Simulation summary

Calculations on adsorbed SiH4 on the Si-terminated (011) surface of MnP-type RhSi (axis convention b < a < c) with RPBE//rev-vdW-DF2 (remark: the same calculation in rev-vdW-DF2 missed its lab check) yield an adsorption energy ΔE_ads (exothermic negative) of 0.14 eV.

Calculations on AlMe2Cl adsorbed on dried amorphous SiO2, with strained, exposed Si and 1.4 free OH per nm² (coverage 0.69 per nm², intact) with rev-vdW-DF2//r²SCAN+rVV10 (remark: the same calculation in r2SCAN+rVV10 missed its lab check; one small patch, and a learned potential made the glass; counts from the monomer, though the vapour can be largely dimers; the surface is metastable, as it has a lower form; at best metastable, as a reacted form is lower in r2SCAN+rVV10) yield an adsorbate binding energy Eb (more negative = stronger binding) of -1.60 eV.

Calculations on SiCl2F2 adsorbed on Si-terminated CoSi2(111) with r²SCAN+rVV10//rev-vdW-DF2 (remark: the same calculation in rev-vdW-DF2 missed its lab check) yield an adsorption energy ΔE_ads (exothermic negative) of -0.35 eV and a ΔE_form (ref. HF(g), SiH4(g), HCl(g), H2(g)) of -4.76 eV.

With r²SCAN+rVV10//rev-vdW-DF2, we obtain for MoO2Cl2 on O/Mo(321) at an O precoverage of 10.8 atoms/nm² (1.11 nm² cell) (remark: the same calculation in rev-vdW-DF2 missed its lab check on clean surfaces; the layer rearranges into a higher form than its reference, and a lower one may exist; an adsorbed state may be short-lived) an adsorption energy ΔE_ads (exothermic negative) of -3.09 eV.